First-principles data

r2SCAN+U predicts that Ti2V4O9 (P-3c1) has an average volume per atom of 10.3 A^3/atom.